Calculated properties

| Crystal | Symmetry | Case | Functional | Result |
|---|---|---|---|---|
| TiWO4 | P-421m | 2 + 2 superlattice | DFT-PBE | near-Fermi-level density of states (DOS, window half-width ≈ 0.4 eV) 0.525 states/eV per atom |
| PtTe$_{2}$ | - | freestanding sheet | DFT (LDA) | calculated minimum vertical band gap 1.146 eV |
| Ti2MoWSe8 | P-6m2 | 2 + 2 superlattice | rev-vdW-DF2 | formation energy per atom -0.8 eV per atom |
| Hf$_{4}$H$_{7}$O | P$\bar{4}$3m | - | SCAN | near-Fermi-level density of states (DOS, window half-width ≈ 0.4 eV) 0.283 states/eV per atom |
| BeBrCl | Pban | (2+2) SL | PBE+D3(BJ) | conduction-band effective mass 0.48 m0 |
| BiSnSbS$_{4}$ | - | freestanding sheet | DFT-PBE | calculated VBM–CBM gap 0.7 eV |
| AgK$_{2}$As | Cmcm | - | DFT-PBE | formation energy per atom -0.4 eV per atom |
| ScYO$_{3}$ | P$\bar{3}$m1 | (2+2) SL | DFT-PBE | hole effective mass (harmonic mean over directions) 1.170 m0 |
| ordered InP$_{0.5}$As$_{0.5}$ | Pmn2$_{1}$ | - | GFN1-xTB (tight binding) | volume 27 Å^3/atom |
| CaSb2 | Cmcm | - | MACE-MPA-0 (machine-learned potential) | volume 29 Å^3/atom |
| NbTa$_{2}$C$_{3}$ | P$\bar{6}$2m | - | DFT-PBEsol | mass density 12.00 g/cm³; average nearest-neighbor distance 2.254 Å; cell length a 5.237 Å; unit-cell edge length c 2.859 Å; average bond length from C to its 6 closest atoms 2.256 Å |
| CsSnIClBr | Pmm2 | 2 + 2 superlattice | DFT-PBEsol | hole effective mass (harmonic mean over directions) 0.156 m0 |